revTPSS run on SnSi4C3Ge2 (#156), neutral point defect V_Ge (4-fold site), 30-atom simulation cell finished: density of states N(E) averaged over approximately E_F ± 0.4 eV = 0.152 states/eV per atom
WC run on C15 CsBi2, neutral point defect Bi_i, 24-atom simulation cell (remark: doubtful) finished: density of states N(E) averaged over approximately E_F ± 0.4 eV = 0.449 states/eV per atom
PBE+D3(BJ) run on Al2B2P3N (#44) finished: density of states N(E) averaged over approximately E_F ± 0.4 eV = 0.079 states/eV per atom
revPBE+D3(BJ) run on alpha-SnO (P4/nmm) finished: density of states N(E) averaged over approximately E_F ± 0.4 eV = 0.043 states/eV per atom
PW91 run on rock-salt ZrN (Fm-3m), B substituting for N, 6.25% B finished: density of states N(E) averaged over approximately E_F ± 0.4 eV = 0.318 states/eV per atom
PBEsol run on Y3Pd4 (#148), neutral point defect N_i, 28-atom simulation cell finished: density of states N(E) averaged over approximately E_F ± 0.4 eV = 0.474 states/eV per atom
LAK run on face-centered cubic Al finished: density of states N(E) averaged over approximately E_F ± 0.4 eV = 0.374 states/eV per atom
r2SCAN run on hexagonal TiB2, vanadium substitutional on titanium, 1 of 8 replaced finished: density of states N(E) averaged over approximately E_F ± 0.4 eV = 0.181 states/eV per atom
PBE run on PdBi (#194) finished: density of states N(E) averaged over approximately E_F ± 0.4 eV = 0.509 states/eV per atom
r2SCAN run on ordered Hf0.5Zr0.5C (#123) finished: density of states N(E) averaged over approximately E_F ± 0.4 eV = 0.132 states/eV per atom
LAK run on Hf3TaTi4Si8 (#6), neutral point defect Hf_Ti (site 3 of 4), 32-atom simulation cell finished: density of states N(E) averaged over approximately E_F ± 0.4 eV = 0.346 states/eV per atom
r2SCAN run on Nb2MoN3 (#187) finished: density of states N(E) averaged over approximately E_F ± 0.4 eV = 0.303 states/eV per atom